DFT results

C (space group Fd-3m), Ir on C's site; r2SCAN with HSE06 band edges (remark: spin-orbit coupling matters here, and is left out; less sure for a partly filled d or f shell; the host's gap may be too narrow); (+/0) donor level above the valence band 3.29 eV; (+/0) donor level below the conduction band 2.01 eV; (0/-) acceptor level above the valence band 4.39 eV; (0/-) acceptor level below the conduction band 0.91 eV
ferroelectric LiTaO3, indium atom occupying a lithium lattice site (In_{Li}); r2SCAN with HSE06 band edges + a polaron self-interaction correction (remark: a charge may not be stable; the host's gap is unsure); (2+/+) double donor level above the valence band 4.98 eV; (2+/+) double donor level below the conduction band 0.46 eV; (+/0) donor level above the valence band 5.08 eV; (+/0) donor level below the conduction band 0.36 eV
m-ZrO2, silicon atom occupying an oxygen lattice site (Si_{O}), Wyckoff 4e, neighbour shell 3 × Zr + 1 × O, d_avg = 2.21 Å; hybrid DFT (HSE06) (remark: the host's gap may be too narrow); (4+/2+) transition level above the valence band 3.43 eV; (4+/2+) transition level below the conduction band 1.84 eV; (2+/0) transition level above the valence band 4.35 eV; (2+/0) transition level below the conduction band 0.92 eV; (0/2-) transition level above the valence band 4.63 eV; (0/2-) transition level below the conduction band 0.63 eV
hexagonal GaN, native nitrogen interstitial (N_{i}), most stable geometry for each charge state; hybrid DFT (HSE06) (remark: not checked against measurements); (+/0) donor level above the valence band 1.98 eV; rate of change with pressure of ET − EV for the (+1/0) level -6 meV/GPa; shift per unit pressure of the (+1/0) trap depth measured from the conduction band edge, EC − ET 44 meV/GPa
monoclinic As2Se3 (space group P21/c), Si on Se's site, on the 4e site with 2 As neighbours at a mean 2.43 Å; DD-RSH-CAM; (2+/0) transition level above the valence band 0.89 eV; (2+/0) transition level below the conduction band 1.29 eV
β-Si3N4 (space group P63/m), S on N's site, in its lowest form at each charge; hybrid DFT (HSE06) (remark: a doubtful state; not checked against measurements); (+/-) transition level above the valence band 3.91 eV; rate of change with pressure of ET − EV for the (+1/-1) level -5 meV/GPa; shift per unit pressure of the (+1/-1) trap depth measured from the conduction band edge, EC − ET 19 meV/GPa
cubic SrTiO3 (space group Pm-3m), N on O's site; hybrid DFT (HSE06) (remark: the host's gap is unsure; not checked against measurements); (3+/2+) triple donor level above the valence band 1.13 eV; (3+/2+) triple donor level below the conduction band 2.20 eV; (2+/-) transition level above the valence band 1.65 eV; (2+/-) transition level below the conduction band 1.68 eV
InGaZnO4 (space group P2/m), zinc monovacancy (V_{Zn}), ordered cations, spin moment of 1 μB in the -1 charge state and 0 μB in the -2 charge state; DFT (r2SCAN) (remark: one charge is never the lowest (negative U); this method missed its lab check); (-/2-) double acceptor level above the valence band 0.51 eV; (-/2-) double acceptor level below the conduction band 1.28 eV
substitutional Cl at the S site in a freestanding 2H-MoS2 monolayer under a tensile biaxial strain of 2%; r2SCAN+rVV10 (remark: such values missed their lab check); (+/0) donor level above the valence band 0.83 eV; (+/0) donor level below the conduction band 0.47 eV; defect level ε(+1/0) with respect to the vacuum level -5.19 eV
ferroelectric LiNbO3 (space group R3c), tungsten atom occupying a lithium lattice site (W_{Li}); hybrid DFT (HSE06) (remark: spin-orbit coupling matters here, and is left out; less sure for a partly filled d or f shell; an unsure finite-size correction; the host's gap is unsure); (5+/4+) transition level above the valence band 3.53 eV; (5+/4+) transition level below the conduction band 1.70 eV
sellaite (MgF2), arsenic atom occupying a magnesium lattice site (As_{Mg}); r2SCAN with HSE06 band edges (remark: an unsure finite-size correction; the host's gap may be too narrow); (2-/3-) triple acceptor level above the valence band 8.72 eV; (2-/3-) triple acceptor level below the conduction band 0.75 eV
wurtzite AlN (space group P63mc), C on N's site next to Ge on Al's site, in its lowest form at each charge; hybrid DFT (HSE06) (remark: not checked against measurements); (0/2-) transition level above the valence band 5.39 eV; rate of change with pressure of ET − EV for the (0/-2) level 26 meV/GPa; shift per unit pressure of the (0/-2) trap depth measured from the conduction band edge, EC − ET 18 meV/GPa
extra Mo atom in methyl-doped organosilicate glass (SiCOH) at one CH3 to three Si, average of the lowest-energy sites of the cells; r2SCAN+rVV10 on r2SCAN geometries (remark: not checked against measurements; the glass is a bond-switching model); (2+/+) double donor level above the valence band 2.01 eV; (+/0) donor level above the valence band 3.53 eV
wurtzite BeO, arsenic atom occupying a beryllium lattice site (As_{Be}); r2SCAN with HSE06 band edges (remark: an unsure finite-size correction; a charge may not be stable; the host's gap may be too narrow); (3+/2+) triple donor level above the valence band 2.92 eV; (3+/2+) triple donor level below the conduction band 6.65 eV; (2+/+) double donor level above the valence band 2.97 eV; (2+/+) double donor level below the conduction band 6.59 eV
interstitial Mo inside the layer in free-standing monolayer 2H-WSe2; r2SCAN+rVV10 with spin–orbit coupling (remark: such values missed their lab check); (2+/+) double donor level above the valence band -0.61 eV; (2+/+) double donor level below the conduction band 2.03 eV; defect level ε(+2/+1) with respect to the vacuum level -5.70 eV
ferroelectric orthorhombic HfO2, hydrogen–hydrogen complex (H_{i}–H_{i}), most stable geometry for each charge state; DFT (r2SCAN) (remark: the pair may not be bound; not checked against measurements); (2+/0) transition level above the valence band 2.97 eV; rate of change with pressure of ET − EV for the (+2/0) level 5 meV/GPa; shift per unit pressure of the (+2/0) trap depth measured from the conduction band edge, EC − ET 6 meV/GPa
Ge-I, substitutional palladium (Pd_{Ge}); hybrid DFT (HSE06) (remark: an unsure finite-size correction; spin-orbit coupling matters here, and is left out; less sure for a partly filled d or f shell; this method missed its lab check); (0/-) acceptor level above the valence band 0.47 eV; (0/-) acceptor level below the conduction band 0.29 eV
diamond cubic Si, germanium interstitial defect (Ge_{i}), μ_tot(q = 0) = 0 μB, μ_tot(q = -1) = 1 μB; hybrid DFT (HSE06) (remark: one charge would lose its carrier to a band); (0/-) acceptor level above the valence band 1.14 eV; (0/-) acceptor level below the conduction band 0.00 eV
zinc-blende GaSb (space group F-43m), H on Sb's site; DD-RSH-CAM (remark: an unsure finite-size correction; spin-orbit coupling matters here, and is left out); (0/2-) transition level above the valence band 0.39 eV; (0/2-) transition level below the conduction band 0.62 eV
rutile TiO2 (space group P42/mnm), vanadium (V, which isn't a vacancy) on Ti's site; hybrid DFT (HSE06) (remark: a charge may not be stable; less sure for a partly filled d or f shell; the host's gap is unsure; this method missed its lab check); (+/0) donor level above the valence band 1.67 eV; (+/0) donor level below the conduction band 1.74 eV; (0/-) acceptor level above the valence band 2.22 eV; (0/-) acceptor level below the conduction band 1.19 eV; (-/3-) transition level above the valence band 2.88 eV; (-/3-) transition level below the conduction band 0.53 eV
Cl adatom on a freestanding 1T-phase HfS2 monolayer; dielectric-dependent range-separated hybrid r2SCAN (remark: one charge is never the lowest in HSE06 (negative U); such values missed their lab check); (+/0) donor level above the valence band 1.72 eV; (+/0) donor level below the conduction band 1.33 eV; defect level ε(+1/0) with respect to the vacuum level -5.77 eV; (0/-) acceptor level above the valence band 0.93 eV; (0/-) acceptor level below the conduction band 2.13 eV; defect level ε(0/-1) with respect to the vacuum level -6.57 eV
I_Se point defect in suspended monolayer 1T-PtSe2; r2SCAN+rVV10 (remark: such values missed their lab check); (+/0) donor level above the valence band 0.78 eV; (+/0) donor level below the conduction band 0.80 eV; defect level ε(+1/0) with respect to the vacuum level -5.17 eV; (0/-) acceptor level above the valence band 1.65 eV; (0/-) acceptor level below the conduction band -0.08 eV; defect level ε(0/-1) with respect to the vacuum level -4.30 eV
N-doped amorphous In-Ga-O (one N_O, In:Ga = 2:1), O site originally coordinated by Ga (1.83 Å) and two In (2.03 and 2.11 Å); hybrid DFT (HSE06) (remark: a learned potential made the glass; not checked against measurements, and a related check on crystals missed; one site in one model); (+/-) transition level above the valence band 2.07 eV
O interstitial in amorphous In-Ga-Zn-O (In:Ga:Zn = 2:3:1), at a site where it rests at charge 0 as a peroxide ion, with O bonded to In at 2.12 Å, In at 2.19 Å, and O bonded to Ga at 2.00 Å, Ga at 2.03 Å; DFT (r2SCAN) (remark: a learned potential made the glass; not checked against measurements, and a related check on crystals missed; one site in one model); (0/2-) transition level above the valence band 0.62 eV
O at an interstitial site in amorphous In-Ga oxide (In:Ga = 1:2 at. ratio), at a site where it rests at charge 0 as a peroxide ion, with O bonded to Ga at 1.82 Å, and O bonded to Ga at 1.81 Å, Ga at 2.22 Å; DFT (r2SCAN) (remark: a learned potential made the glass; not checked against measurements, and a related check on crystals missed; one site in one model; includes a lasting rearrangement of the glass); (0/2-) transition level above the valence band 0.48 eV
Na substitutional at the W site of freestanding single-layer 2H-WS2; r2SCAN+rVV10 with spin–orbit coupling (remark: such values missed their lab check); (+/0) donor level above the valence band -0.15 eV; (+/0) donor level below the conduction band 1.86 eV; defect level ε(+1/0) with respect to the vacuum level -5.88 eV; (0/-) acceptor level above the valence band 0.83 eV; (0/-) acceptor level below the conduction band 0.88 eV; defect level ε(0/-1) with respect to the vacuum level -4.90 eV
Ti_ad on free-standing monolayer PdSe2 (pentagonal); hybrid DFT (HSE06) (remark: such values missed their lab check); (+/0) donor level above the valence band 0.61 eV; (+/0) donor level below the conduction band 1.60 eV; defect level ε(+1/0) with respect to the vacuum level -5.37 eV; (0/-) acceptor level above the valence band 1.61 eV; (0/-) acceptor level below the conduction band 0.60 eV; defect level ε(0/-1) with respect to the vacuum level -4.37 eV
adsorbed Se atom on suspended monolayer GeSe with the puckered, black-phosphorus-like structure; dielectric-dependent range-separated hybrid r2SCAN (remark: one charge is never the lowest in HSE06 (negative U); an unsure charge correction; a charge is only barely stable; such values missed their lab check); (-/2-) double acceptor level above the valence band 1.99 eV; (-/2-) double acceptor level below the conduction band 0.67 eV; defect level ε(-1/-2) with respect to the vacuum level -3.53 eV
low quartz (SiO2), cadmium atom occupying a silicon lattice site (Cd_{Si}), μ_tot(q = +1) = 1 μB, μ_tot(q = 0) = 0 μB; HISS (remark: it has rearranged away from the named sites; the same atoms are lower as another defect; this method missed its lab check); (+/0) donor level above the valence band 2.06 eV; (+/0) donor level below the conduction band 6.92 eV
Al7BN8 (space group Cm), zinc atom occupying an aluminum lattice site (Zn_{Al}), ordered-alloy cell, site 4b, N coordination number 4, mean interatomic distance to these N atoms 1.90 Å; r2SCAN with HSE06 band edges (remark: the host's gap may be too narrow; this method missed its lab check); (2+/-) transition level above the valence band 1.19 eV; (2+/-) transition level below the conduction band 3.90 eV
an adatom of Ag on free-standing monolayer 1T-SnS2; r2SCAN+rVV10 (remark: depends on the cell's size; a carrier spreads over the cell; such values missed their lab check); (+/0) donor level above the valence band 1.48 eV; (+/0) donor level below the conduction band 0.48 eV; defect level ε(+1/0) with respect to the vacuum level -5.64 eV
single Al impurity atom in H-free SiOC glass with 9% C, average of the lowest-energy sites of the cells; PBEsol on r2SCAN geometries (remark: not checked against measurements; the glass is a bond-switching model); (3+/+) transition level above the valence band 1.20 eV; (+/0) donor level above the valence band 2.74 eV